Calculated properties

compound; case; functional; remark; harmonic normal-mode frequency [cm⁻¹]
amorphous SiO2 with 4.1 OH per nm²; loss peak (mostly the antisymmetric deformation of CH3 bonded to N) in the infrared difference spectrum (after less before, reacting groups only, field normal to the surface, 20 cm-1 line width) of the step O-H* + (O)2Hf(C5H5)(NMe2)* → (O)3Hf(C5H5)* + HNMe2 (earlier: HfCp(NMe2)3 binds at O-H and loses NMe2 as HNMe2, then the grafted group loses NMe2 as HNMe2 to another O-H), 1.5 nm² cell; r²SCAN+rVV10; "such values missed their lab check in r2SCAN+rVV10; one small patch, and a learned potential made the glass; the product may have lower forms"; 1473